Hf2TiWNi2Si6 in Cm was studied in HSE06 (remark: doubtful: the average over energy may be far from the value at the Fermi level itself, and can even change the other way), where its mean density of states in a window of roughly ±0.4 eV centred on EF equals 0.364 states/eV per atom.
In₃Au₁₂Fe in P4/mmm was studied in r2SCAN, where its mean density of states in a window of roughly ±0.4 eV centred on EF equals 0.410 states/eV per atom, its spin polarization near the Fermi level equals -24.83 % and its largest local spin magnetic moment μ_spin equals 3.328 Bohr magnetons.
Within r2SCAN, Mn₃Se₄ in Fd3̄m is found to have a mean density of states in a window of roughly ±0.4 eV centred on EF of 0.425 states/eV per atom, a spin polarization near the Fermi level of 77.78 %, an isotropic shear modulus μ (Hill approximation) of 12.75 GPa, an E_VRH of 35.71 GPa, an elastic constant C11 of 65.04 GPa and an elastic constant C12 of 57.31 GPa.
Within r2SCAN, TaVNi4 in Pmmn is found to have a mean density of states in a window of roughly ±0.4 eV centred on EF of 0.561 states/eV per atom.
Within PBEsol, Sn₂AuSb₃ in Cm (Imm2 order) is found to have a mean density of states in a window of roughly ±0.4 eV centred on EF of 0.212 states/eV per atom and an energy relative to the ordered Cc structure of 2.733 meV per atom.
Within EV93, SnPb9Si2 in P-4m2 is found to have a mean density of states in a window of roughly ±0.4 eV centred on EF of 0.247 states/eV per atom.
Ti₂TaPb₃O₉ in P3̄m1 (on the lattice of Ba3TaTi2O9) was studied in LDA, where its mean density of states in a window of roughly ±0.4 eV centred on EF equals 0.261 states/eV per atom.
Within r2SCAN, Pt7Co in I4/mmm (remark: not the ground state) is found to have a mean density of states in a window of roughly ±0.4 eV centred on EF of 1.052 states/eV per atom and a largest local spin magnetic moment μ_spin of 2.344 Bohr magnetons.